Computed values

PBEsol gives Pt ad-cluster of 5 atoms on Cu(111) (lowest form found, unreacted with the surface) (remark: the same calculation in r2SCAN+rVV10 missed its lab check; a larger cell may hold a lower, longer shape) a binding energy per atom against isolated adatoms (positive if bound) of 0.65 eV, an energy to detach one atom as an isolated adatom of 1.14 eV, an energy per atom relative to the bulk metal of 0.84 eV and an energy to split into adsorbed clusters of 3 and 2 atoms of 1.24 eV.
PBEsol gives Mo_3 on TiN(111) with the next N plane completely substituted by NH groups (lowest form found, unreacted with the surface) (remark: the same calculation in r2SCAN+rVV10 missed its lab check; rests on an intact structure that is metastable against reacting with the surface; an idealized termination) a binding energy per atom against isolated adatoms (positive if bound) of 0.34 eV, an energy to detach one atom as an isolated adatom of 0.80 eV, an energy per atom relative to the bulk metal of 2.61 eV and a binding energy per atom against free atoms (positive if bound) of 4.51 eV.
r2SCAN+rVV10 gives W ad-cluster of 2 atoms on Ir(111) (lowest form found, unreacted with the surface) (remark: this method missed its lab check) a binding energy per atom against isolated adatoms (positive if bound) of -0.13 eV, an energy to detach one atom as an isolated adatom of -0.26 eV, an energy per atom relative to the bulk metal of 1.82 eV and a binding energy per atom against free atoms (positive if bound) of 6.53 eV.
r2SCAN+rVV10 gives Mo_2/SiO<sub>2</sub>(101) (α-cristobalite, 4.9 Si-H nm⁻²) (lowest form found, unreacted with the surface) (remark: this method missed its lab check; rests on an intact structure that is metastable against reacting with the surface) a binding energy per atom against isolated adatoms (positive if bound) of 1.27 eV, an energy to detach one atom as an isolated adatom of 2.54 eV, an energy per atom relative to the bulk metal of 4.48 eV and a binding energy per atom against free atoms (positive if bound) of 1.51 eV.
r2SCAN+rVV10 predicts that a 4-atom Cu cluster on Si(111), with one CH3 on each top Si atom (lowest form found, unreacted with the surface) (remark: this method missed its lab check; an atom lies within the surface; includes the cost of raising sunken adatoms to the surface) has a binding energy per atom against isolated adatoms (positive if bound) of -0.31 eV.
RPBE predicts that a 6-atom Rh cluster on bare TiC(100) (lowest form found, unreacted with the surface) (remark: the same calculation in r2SCAN+rVV10 missed its lab check; a larger cell may hold a lower, longer shape) has a binding energy per atom against isolated adatoms (positive if bound) of 0.68 eV, an energy per atom relative to the bulk metal of 0.67 eV and a binding energy per atom against free atoms (positive if bound) of 4.32 eV.
rev-vdW-DF2 gives nickel cluster (n = 6) on a bare GaN(10-10) substrate (lowest form found, unreacted with the surface) (remark: the same calculation in r2SCAN+rVV10 missed its lab check; the flat form isn't level) a binding energy per atom against isolated adatoms (positive if bound) of 0.79 eV, an energy to detach one atom as an isolated adatom of 0.99 eV, an energy per atom relative to the bulk metal of 1.06 eV, an energy to split into adsorbed clusters of 4 and 2 atoms of 1.19 eV and an energy to split into adsorbed clusters of 3 and 3 atoms of 1.16 eV.
rev-vdW-DF2 predicts that Ru4 adsorbed on single-layer 1T-HfS<sub>2</sub> (lowest form found, unreacted with the surface) (remark: the same calculation in r2SCAN+rVV10 missed its lab check; rests on an intact structure that is metastable against reacting with the surface; the flat form isn't level) has a binding energy per atom against isolated adatoms (positive if bound) of 0.34 eV, an energy to detach one atom as an isolated adatom of 0.22 eV, an energy per atom relative to the bulk metal of 1.91 eV and a binding energy per atom against free atoms (positive if bound) of 5.25 eV.
PBEsol predicts that Pd ad-cluster of 3 atoms on W(110) (lowest form found, unreacted with the surface) (remark: the same calculation in r2SCAN+rVV10 missed its lab check) has a binding energy per atom against isolated adatoms (positive if bound) of 0.10 eV, an energy to detach one atom as an isolated adatom of 0.19 eV, an energy per atom relative to the bulk metal of -0.68 eV and a binding energy per atom against free atoms (positive if bound) of 5.13 eV.
PBEsol gives Rh ad-cluster of 2 atoms on Ru(0001) (lowest form found, unreacted with the surface) (remark: the same calculation in r2SCAN+rVV10 missed its lab check; a cluster changed between flat and heaped in this method) a binding energy per atom against isolated adatoms (positive if bound) of 0.18 eV, an energy to detach one atom as an isolated adatom of 0.35 eV, an energy per atom relative to the bulk metal of 0.78 eV and a binding energy per atom against free atoms (positive if bound) of 5.89 eV.
HSE06+D3(BJ)//r2SCAN+rVV10 predicts that Co6 cluster adsorbed on the clean (-111) surface of monoclinic HfO<sub>2</sub> (lowest form found, unreacted with the surface) (remark: the same calculation in r2SCAN+rVV10 missed its lab check; rests on an intact structure that is metastable against reacting with the surface; the program warned about an electronic state; the flat form isn't level) has a binding energy per atom against isolated adatoms (positive if bound) of 0.96 eV.
HSE06+D3(BJ)//r2SCAN+rVV10 predicts that a supported Mo_4 cluster on surface-fluorinated α-Al<sub>2</sub>O<sub>3</sub>(0001) carrying 15.3 bridge-bonded F atoms/nm² (lowest form found, unreacted with the surface) (remark: the same calculation in r2SCAN+rVV10 missed its lab check; the flat form isn't level) has a binding energy per atom against isolated adatoms (positive if bound) of 1.61 eV, a binding energy per atom against free atoms (positive if bound) of 1.92 eV and an energy to split into adsorbed clusters of 2 and 2 atoms of 1.85 eV.